DFT results

compound  symmetry  system  method  remark  result
Ga7BN8  Cm, monoclinic  Ga-on-N antisite defect (GaN), 4b site (0.08, 0.28, 0.53)  HSE06  further charges may be stable  transition level ε(+4/+3) measured from the VBM 1.05 eV; transition level ε(+4/+3) measured down from the CBM 2.38 eV; transition level ε(+3/+2) measured from the VBM 1.42 eV; transition level ε(+3/+2) measured down from the CBM 2.00 eV; transition level ε(+2/+1) measured from the VBM 1.85 eV; transition level ε(+2/+1) measured down from the CBM 1.58 eV
ε-Ti2N  P4_2/mnm, tetragonal  dilute substitutional O impurity at the N site (ON)  r²SCAN  with a chemical potential of -4.37 eV for the replaced atom  solution energy referenced to the solute's elemental chemical potential -5.86 eV
Li4SrP2  R-3m, rhombohedral  self-trapped electron  r²SCAN  no self-trapped carrier was found  self-trapping energy 0.00 eV
Rb2PtC2(10-10) surface  P-3m1, trigonal  Rb-terminated, with PtC2 beneath, from the bulk band edges  HSE06  The ionisation energy lies outside the usual range, so it may be wrong  E_vac − E_VBM 2.14 eV
TaWB(110) surface  Cmcm, orthorhombic  terminated by a half layer of W, with B beneath  r²SCAN  -  workfunction 4.32 eV
Cu2MgSiS4  I-42m  self-trapped electron  r²SCAN  no self-trapped carrier was found  self-trapping energy 0.00 eV
Co7Ge4(10-11) surface  P-6m2, hexagonal  terminated by a half layer of Ge, with Co beneath  r²SCAN  -  workfunction 4.59 eV
Sc2FeSi2  C2/m  (001) surface, ending in Sc over Si  r²SCAN  -  shift of the outer Sc atoms toward the vacuum, relative to the slab midplane -0.05 Å